Computed values

Formula, System, Functional, Remark, "ΔE_B(O 1s, initial state) with respect to the pristine-film O average [eV]", Initial-state oxygen 1s core-electron binding energy minus that of the same atom without the defect [eV]
amorphous InGaZnO4 of low density (5.53 g/cm³), "O atom (bonded to 1 Ga and 2 Zn; 3.34 Å from the defect) at an O vacancy holding two H (charge 0; as two H on metals; the missing O was bonded to 1 Ga and 2 Zn; nearest metals Zn at 1.7 Å, Ga at 2.2 Å, Zn at 2.6 Å, Zn at 3.3 Å and Ga at 3.7 Å)", r2SCAN, not checked against measurements; a learned potential made the glass; includes a lasting rearrangement of the glass; with the core hole its sign may differ, -0.38, 0.08
non-crystalline In–Ga–Zn oxide with [In]:[Ga]:[Zn] = 1:3:6, "O atom (bonded to 1 Ga and 2 Zn; 3.24 Å from the defect) at interstitial H (charge +1; as a hydroxyl; nearest metals Zn at 2.5 Å, Zn at 2.5 Å, Zn at 2.5 Å, In at 2.6 Å and Zn at 3.1 Å)", r2SCAN, "not checked against measurements; a learned potential made the glass; without the cell's charged background, about 0.2 eV higher per unit of positive charge; with the core hole its sign may differ", -0.10, 0.21
non-crystalline In–Ga–Zn oxide with [In]:[Ga]:[Zn] = 1:2:1, "O atom (bonded to 1 Ga and 2 Zn; 2.76 Å from the defect) at interstitial H (charge -1; as a hydroxyl; nearest metals Zn at 2.3 Å, Ga at 2.4 Å, Zn at 2.9 Å, In at 2.9 Å and Ga at 3.0 Å)", r2SCAN, "not checked against measurements; a learned potential made the glass; metals trap two of the electrons, and in HSE06 such forms are almost never as stable as charge +1; includes a lasting rearrangement of the glass; without the cell's charged background, about 0.2 eV higher per unit of positive charge; with the core hole its sign may differ", -0.58, -0.33
amorphous In-Ga-Zn oxide (In:Ga:Zn = 4:1:1), "O atom (bonded to 3 In and 1 Zn; 3.35 Å from the defect) at an O vacancy (charge 0; the missing O was bonded to 2 In and 2 Ga; nearest metals Ga at 1.5 Å, Ga at 1.7 Å, In at 2.3 Å, In at 2.4 Å and Ga at 3.4 Å)", r2SCAN, not checked against measurements; a learned potential made the glass; the structure isn't a minimum in HSE06; with the core hole its sign may differ, 0.75, 0.08
non-crystalline In–Ga–Zn oxide with [In]:[Ga]:[Zn] = 4:2:3, "O atom (bonded to 2 In and 1 Zn; 3.45 Å from the defect) at an O vacancy holding two H (charge +2; as one H on metal and a hydroxyl; the missing O was bonded to 1 In, 1 Ga and 2 Zn; nearest metals Ga at 1.8 Å, Zn at 2.1 Å, In at 2.5 Å, Zn at 2.9 Å and Zn at 3.5 Å)", r2SCAN, "not checked against measurements; a learned potential made the glass; without the cell's charged background, about 0.2 eV higher per unit of positive charge; with the core hole its sign may differ", -0.09, 0.09
amorphous ternary oxide containing indium and gallium in a mole ratio of 1 to 5, "O atom (bonded to 1 In and 2 Ga; 3.99 Å from the defect) at an O vacancy (charge +2; the missing O was bonded to 3 Ga; nearest metals Ga at 2.1 Å, Ga at 2.6 Å, Ga at 2.7 Å, Ga at 3.1 Å and Ga at 3.4 Å)", r2SCAN, "not checked against measurements; a learned potential made the glass; includes a lasting rearrangement of the glass; without the cell's charged background, about 0.2 eV higher per unit of positive charge; with the core hole its sign may differ", 0.58, 0.23
non-crystalline In–Ga–Zn oxide with [In]:[Ga]:[Zn] = 1:1:2, "O atom (bonded to 1 In, 1 Ga and 2 Zn; 3.59 Å from the defect) at interstitial H (charge -1; as H on metal; nearest metals Zn at 1.7 Å, Ga at 1.7 Å, Zn at 2.9 Å, Zn at 3.0 Å and In at 3.3 Å)", r2SCAN, "not checked against measurements; a learned potential made the glass; usually not the lowest form at this charge; includes a lasting rearrangement of the glass; without the cell's charged background, about 0.2 eV higher per unit of positive charge; with the core hole its sign may differ", 0.22, 0.11
amorphous In-Ga-Zn oxide (In:Ga:Zn = 1:3:2), "O atom (bonded to 2 Ga and 1 Zn; 2.58 Å from the defect) at an O vacancy holding one H (charge -1; as H on metal; the missing O was bonded to 2 In, 1 Ga and 1 Zn; nearest metals Ga at 1.8 Å, In at 1.9 Å, Zn at 2.6 Å, In at 3.0 Å and Ga at 3.6 Å)", r2SCAN, "not checked against measurements; a learned potential made the glass; it may ionize in a larger cell; metals trap two of the electrons, and in HSE06 such forms are almost never as stable as charge +1; without the cell's charged background, about 0.2 eV higher per unit of positive charge; with the core hole its sign may differ", -0.14, 0.25
amorphous ternary oxide containing indium and zinc in a mole ratio of 1 to 3, "O atom (bonded to 4 Zn; 2.49 Å from the defect) at an O vacancy (charge +2; the missing O was bonded to 1 In and 3 Zn; nearest metals Zn at 1.7 Å, In at 2.0 Å, Zn at 2.6 Å, Zn at 3.1 Å and Zn at 3.2 Å)", r2SCAN, "not checked against measurements; a learned potential made the glass; without the cell's charged background, about 0.2 eV higher per unit of positive charge; with the core hole its sign may differ", 0.25, 0.22
amorphous In-Zn oxide (In:Zn = 2:1), "O atom (bonded to 3 In and 1 Zn; 3.24 Å from the defect) at an O vacancy holding one H (charge +1; as H on metal; the missing O was bonded to 3 In and 1 Zn; nearest metals Zn at 1.8 Å, In at 2.1 Å, In at 2.3 Å, In at 2.6 Å and In at 3.4 Å)", r2SCAN, "not checked against measurements; a learned potential made the glass; without the cell's charged background, about 0.2 eV higher per unit of positive charge; with the core hole its sign may differ", 0.14, 0.14
non-crystalline In–Ga–Zn oxide with [In]:[Ga]:[Zn] = 3:1:2, "O atom (bonded to 1 In, 2 Ga and 1 Zn; to 2 In and 2 Zn without the defect; 2.40 Å from the defect) at interstitial H (charge -1; as H on metal; nearest metals Zn at 1.8 Å, In at 1.9 Å, Zn at 2.5 Å, In at 2.7 Å and Ga at 3.3 Å)", r2SCAN, "not checked against measurements; a learned potential made the glass; usually not the lowest form at this charge; includes a lasting rearrangement of the glass; without the cell's charged background, about 0.2 eV higher per unit of positive charge; with the core hole its sign may differ", -0.07, -0.20
non-crystalline In–Ga–Zn oxide with [In]:[Ga]:[Zn] = 2:1:1, "O atom (bonded to 2 In, 1 Ga and 1 Zn; to 3 In and 1 Zn without the defect; 2.68 Å from the defect) at an O vacancy holding one H (charge -1; as H on metal; the missing O was bonded to 3 In and 1 Zn; nearest metals Zn at 1.8 Å, In at 2.2 Å, In at 2.7 Å, In at 2.8 Å and In at 3.4 Å)", r2SCAN, "not checked against measurements; a learned potential made the glass; it may ionize in a larger cell; metals trap two of the electrons, and in HSE06 such forms are almost never as stable as charge +1; without the cell's charged background, about 0.2 eV higher per unit of positive charge; with the core hole its sign may differ", -0.28, 0.14